{"compound": "Gd3Mg3InGa2", "space_group": "P-62m", "method": "r2SCAN", "electric field gradient V_zz at Ga [×10²¹ V/m²]": -4.01, "asymmetry parameter η of the Ga EFG tensor": 0.07, "Ga quadrupolar coupling constant C_Q (absolute value) [MHz]": 16.6, "highest pure quadrupole resonance frequency of gallium [MHz]": 8.30}
{"compound": "TaBa₂S₄", "space_group": "I4/mmm", "method": "r²SCAN+rVV10", "Ta quadrupolar coupling constant C_Q (absolute value) [MHz]": 344, "highest pure quadrupole resonance frequency of tantalum [MHz]": 73.8}